Computed values

Q: What does harmonic transition-state theory on RPBE//rev-vdW-DF2 give for the bond-breaking step RuO3* → RuO2* + O* on carbon-precovered ruthenium (0001), 3.9 C nm⁻² (A = 1.02 nm²) (remark: the layer rearranges into a higher form than its reference, and a lower one may exist; the search may have missed a lower arrangement of the layer)?
A: The log10 of the backward rate constant in s⁻¹ (300 °C, per site at unit coverages) is 5.9.

Task: estimate the harmonic transition-state theory on RPBE//rev-vdW-DF2 result for the reaction AlH3* → AlH2* + H* on Cu(111).
Answer: log10 of the forward rate constant in s⁻¹ (200 °C) 12.9, log10 of the forward rate constant in s⁻¹ (300 °C) 12.9, log10 of the forward rate constant in s⁻¹ (400 °C) 12.9, log10 of the backward rate constant in s⁻¹ (300 °C, per site at unit coverages) 12.0 and log10 of the reaction probability per collision from the gas (300 °C) 0.0

Task: estimate the r2SCAN on r2SCAN+rVV10 geometries result for a Y atom (bonded to 15 C, and to O of the surface) of intact adsorbed Y(MeCp)3 on (101) face of alpha-cristobalite SiO2 carrying 4.9 hydroxyls per square nanometre as single silanols (surface concentration Γ = 0.61 nm⁻²).
Answer: Bader charge of Y (ground state) 1.98 e, Bader charge of Y (with the core hole, counting its charge) 2.04 e and adsorbate's gain of Bader electrons with the core hole (which overstates the charge transfer) 0.09

Task: estimate the ωB97X-D3(BJ) result for gaseous ReO2Cl2 (name: dichlorodioxorhenium).
Answer: zero-point energy 0.249 eV, lowest harmonic wavenumber 129 cm-1 and highest harmonic wavenumber 1096 cm-1